DFT results

- Ti₂W (space group I4/mmm), (110) surface plane, 9.0 Å film: r²SCAN density of states N(E) averaged over approximately E_F ± 0.2 eV 1.391 states/eV per atom
- NbNi₂ (space group Cmcm), (110) surface plane, 7.7 Å film: HSE06 density of states N(E) averaged over approximately E_F ± 0.2 eV 0.269 states/eV per atom
- V2AlN (space group R-3m), (11-20) surface, 5.7 Å film: HSE06 density of states N(E) averaged over approximately E_F ± 0.2 eV 0.495 states/eV per atom
- MnNi3Ga (space group C2/c): r²SCAN density of states N(E) averaged over approximately E_F ± 0.2 eV 0.648 states/eV per atom, degree of spin polarisation around E_F -34.78 %, largest single-site spin moment (m_max) 3.600 μ_B